Calculated properties

orthorhombic nickel sulfate (space group Cmcm), neutral Ni self-interstitial (Ni_{i}), 36-atom supercell
functional: HSE06
remark: not the ground state; doubtful: the run may have ended in a false, metastable or unconverged electronic or spin state
calculated widest gap near the Fermi level: 1.244 eV
calculated gap between filled and empty levels: 0.000 eV
largest spin moment on one atom: 1.714 μB

tetragonal Al1 Ca6 Ga1(100) (space group I4/mmm), film thickness 13.1 Å
functional: PBEsol
surface energy: 0.6 J/m²

tetragonal P2 S6 Zr1 (space group P42/m), substitutional Sn on the P site (SnP), 1 of 8 replaced
functional: LDA
substitution energy: 1.8 eV

hexagonal Ta1 Zn3(10-10) (space group P63/mmc), film thickness 11.9 Å
functional: HSE06
remark: doubtful: it includes the strain energy of another functional's geometry
surface energy: 1.9 J/m²